DFT results

glassy GaGeSiSe (atomic ratio Ga:Ge:Si:Se = 9:30:7:54) by r²SCAN+D3 (remark: a learned potential made the glass) → formation energy -0.267 eV/atom
glassy AsSeS (atomic ratio As:Se:S = 46:9.2:44.8) by r²SCAN+D3 (remark: a learned potential made the glass) → formation energy -0.0510 eV/atom
amorphous Ge10Sb10Si7S73 by r²SCAN+D3 (remark: a learned potential made the glass) → formation energy -0.249 eV/atom
glassy GeSiSbSe (atomic ratio Ge:Si:Sb:Se = 29:13:17:41) by r²SCAN+D3 (remark: a learned potential made the glass) → formation energy -0.109 eV/atom
glassy GeAsSbSe (atomic ratio Ge:As:Sb:Se = 11.5:12:24:52.5) by r²SCAN+D3 (remark: a learned potential made the glass) → formation energy -0.124 eV/atom
glassy GaGeSbSe (atomic ratio Ga:Ge:Sb:Se = 11:8:13:68) by r²SCAN+D3 (remark: a learned potential made the glass) → formation energy -0.252 eV/atom
glassy Si–Y–O–N (26.1 at.% Si, 13.4 at.% Y, 36.9 at.% O and 23.6 at.% N) by r2SCAN (remark: a learned potential made the glass) → formation energy -2.45 eV/atom
glassy GeAsSbS (atomic ratio Ge:As:Sb:S = 11.5:24:23:41.5) by r²SCAN+D3 (remark: a learned potential made the glass) → formation energy -0.100 eV/atom
glassy Si–La–O (29.1 at.% Si, 5.1 at.% La and 65.8 at.% O) by r2SCAN (remark: a learned potential made the glass) → formation energy -3.034 eV/atom
glassy SiSbTeSe (atomic ratio Si:Sb:Te:Se = 16:15:34.5:34.5) by r²SCAN+D3 (remark: a learned potential made the glass) → formation energy -0.157 eV/atom
glassy Si–Al–O (25.8 at.% Si, 9.1 at.% Al and 65.2 at.% O) by r2SCAN (remark: a learned potential made the glass) → formation energy -2.927 eV/atom
glassy GaSbTe (atomic ratio Ga:Sb:Te = 15:25:60) by r²SCAN+D3 (remark: a learned potential made the glass) → formation energy -0.108 eV/atom
glassy AsTeSe (atomic ratio As:Te:Se = 31:56.6:12.4) by r²SCAN+D3 (remark: a learned potential made the glass) → formation energy 0.0912 eV/atom
glassy GeSiSbTe (atomic ratio Ge:Si:Sb:Te = 5:13:11:71) by r²SCAN+D3 (remark: a learned potential made the glass) → formation energy 0.0279 eV/atom
amorphous Ge27Sb22Se51 by r²SCAN+D3 (remark: a learned potential made the glass) → formation energy -0.123 eV/atom
glassy Si–Sc–O–N (33.1 at.% Si, 4.1 at.% Sc, 44 at.% O and 18.9 at.% N) by r2SCAN (remark: a learned potential made the glass) → formation energy -2.329 eV/atom